Compound; Case; Functional; Remark; Result
Sb substituting for Si at the coincidence interface of tetragonal WSi2(110) with Si-terminated 3C-SiC(111); most stable site, one solute atom per 0.71 nm², matched at 4:9 surface cells, rotated by 0.2°, SiC strained by -1.7% and -2.5%; r²SCAN; an idealized interface, with no sites tried inside the SiC; "distance between the antimony solute and its closest silicon neighbor 2.47 angstrom; distance between the antimony solute and its closest tungsten neighbor 2.69 angstrom; distance between the antimony solute and its closest carbon neighbor 3.38 angstrom; QTAIM charge of the Sb solute -0.23 e; magnetic moment of the Sb solute (Hirshfeld) 0.00 μB; antimony solute atomic volume from Voronoi analysis 16.6 Å^3"
Sb substituting for Si at the coherent interface of C54 TiSi2(001) with O-terminated α-quartz SiO2(0001); most stable site, one solute atom per 0.59 nm², matched at 1:1 surface cells, rotated by 0.1°, SiO2 strained by -2.9% and -3.4%, with a the shortest axis and c the longest; r²SCAN; an idealized interface, with no sites tried inside the SiO2; "distance between the antimony solute and its closest silicon neighbor 2.77 angstrom; distance between the antimony solute and its closest titanium neighbor 2.83 angstrom; distance between the antimony solute and its closest oxygen neighbor 3.26 angstrom; QTAIM charge of the Sb solute -0.47 e; antimony solute atomic volume from Voronoi analysis 20.5 Å^3"